Computed values

* KInS2 in #166: GW (G0W0@PBEsol) calculated band gap 3.01 eV
* α-BeO, uniaxial strain ∥ [0001]: -1.6%: GGA-PBEsol minimum optical phonon frequency ω_min at the Γ point (imaginary modes negative) 328.1 cm⁻¹, mean clamped-ion dielectric constant 3.120 [observed: unstrained BeO (wurtzite, P63mc): electronic permittivity = 2.95]
* Ni3Zn2Al in #123: PW91 calculated band gap 0.00 eV
* In2O in #224: CHGNet 0.3.0 (machine-learned potential) atomic volume 22.8 Å^3/atom
* Ca2Mg2OF6 in #59: PW91 me* 0.52 m₀
* PtNiCu6 in #123, under biaxial strain of +3% in the (001) plane: GGA-PBE εzz (z normal to the (001) plane) -4.808 %
* AlB5P6 in #8: PBE+SOC (remark: doubtful: the gap is so narrow that the bands may be inverted) hole conductivity effective mass (directional harmonic mean) 0.395 m₀
* RuCoAl2 in P4/mmm, at 6 GPa: PET-OMat-S (machine-learned potential) atomic volume 12.3 Å^3/atom